Calculated properties

crystal & space group & theory & remark & result \\
\hline
K2MnBr6 & I4/m & r2SCAN+U+rVV10 & - & largest atomic magnetic moment 3.57 μB; spontaneous magnetization 0.13 T; E(lowest non-FM order) − E(FM) 2 meV per magnetic atom \\
PuRu2 & Fd-3m, #227 & DFT-PBE & - & largest atomic magnetic moment 4.73 μB; spontaneous magnetization 0.88 T; magnitude of the spin polarisation P at the Fermi energy 53 %; E(lowest non-FM order) − E(FM) 25 meV per magnetic atom \\
Li2CePb3 & P-3m1, #164 & DFT-PBE & - & largest atomic magnetic moment 0.75 μB; spontaneous magnetization 0.00 T; magnitude of the spin polarisation P at the Fermi energy 0.0 %; E(lowest non-FM order) − E(FM) -7 meV per magnetic atom \\
Co3Ni2Cu & P-3m1, #164 & r2SCAN+rVV10 & the magnetic order is undecided & largest atomic magnetic moment 1.97 μB; spontaneous magnetization 1.23 T; magnitude of the spin polarisation P at the Fermi energy 66 %; E(lowest non-FM order) − E(FM) 1 meV per magnetic atom \\
Ta3NiSe & P4/nmm, #129 & r2SCAN+rVV10 & the magnetic order is undecided & largest atomic magnetic moment 0.25 μB; spontaneous magnetization 0.00 T; magnitude of the spin polarisation P at the Fermi energy 0.0 %; E(lowest non-FM order) − E(FM) -1 meV per magnetic atom \\
MnCoRhAs & F-43m, #216 & DFT (r2SCAN) & - & largest atomic magnetic moment 3.73 μB; spontaneous magnetization 1.31 T; magnitude of the spin polarisation P at the Fermi energy 85 %; E(lowest non-FM order) − E(FM) 198.1 meV per magnetic atom \\
Co3Rh & P63/mmc & DFT-PBE & - & largest atomic magnetic moment 1.84 μB; spontaneous magnetization 1.48 T; magnitude of the spin polarisation P at the Fermi energy 52 %; E(lowest non-FM order) − E(FM) 27 meV per magnetic atom \\
Na2FeSe2 & Ibam, #72 & DFT (r2SCAN) & - & largest atomic magnetic moment 3.33 μB; spontaneous magnetization 0.00 T; E(lowest non-FM order) − E(FM) -11 meV per magnetic atom \\
Li2FeAlO4 & C2221, #20 & r2SCAN+U & - & largest atomic magnetic moment 3.80 μB; spontaneous magnetization 0.00 T; E(lowest non-FM order) − E(FM) -4.7 meV per magnetic atom \\
CsAgF5 & P4/nmm, #129 & r2SCAN+rVV10 & - & largest atomic magnetic moment 0.11 μB; spontaneous magnetization 0.00 T; E(lowest non-FM order) − E(FM) -4 meV per magnetic atom \\
UMoB4 & Cmmm, #65 & DFT (r2SCAN) & - & largest atomic magnetic moment 1.49 μB; spontaneous magnetization 0.00 T; magnitude of the spin polarisation P at the Fermi energy 0.0 %; E(lowest non-FM order) − E(FM) -39 meV per magnetic atom \\
RbTcCl5 & C2/c, #15 & r2SCAN+rVV10 & - & largest atomic magnetic moment 1.96 μB; spontaneous magnetization 0.00 T; E(lowest non-FM order) − E(FM) -9.2 meV per magnetic atom \\
EuSi(PO4)2 & P-4, #81 & DFT (r2SCAN) & the magnetic order is undecided & largest atomic magnetic moment 6.73 μB; spontaneous magnetization 0.47 T; E(lowest non-FM order) − E(FM) 0.0 meV per magnetic atom \\
Ba2CuO3 & Immm & DFT (r2SCAN) & - & largest atomic magnetic moment 0.41 μB; spontaneous magnetization 0.00 T; E(lowest non-FM order) − E(FM) -50 meV per magnetic atom \\
yavapaiite (KFe(SO4)2) & - & r2SCAN+U & - & largest atomic magnetic moment 4.04 μB; spontaneous magnetization 0.00 T; E(lowest non-FM order) − E(FM) -10 meV per magnetic atom \\
K3Cu2Mn2F12 & C2/m, #12 & DFT (r2SCAN) & - & largest atomic magnetic moment 3.80 μB; spontaneous magnetization 0.31 T; magnitude of the spin polarisation P at the Fermi energy 100 %; E(lowest non-FM order) − E(FM) 7.5 meV per magnetic atom \\